CdAlSbS(11$\bar{2}$0) surface (#160) (10.6 Å thick film) was studied in PBEsol+D3(BJ), where its electron affinity equals 4.03 eV.

YLuO$_3$(0001) surface (#148) (9.9 Å thick film) was studied in r2SCAN+SOC, where its electron affinity equals 0.82 eV.

Within PBEsol+D3(BJ), a sheet of In5GaTeSe5 (Cm) (2 layers) (remark: doubtful) is found to have an electron affinity of 4.54 eV.

Within rev-vdW-DF2, a two-dimensional (2D) nanosheet of Sn$_2$SSe (#26) (1 ML) is found to have an electron affinity of 3.43 eV.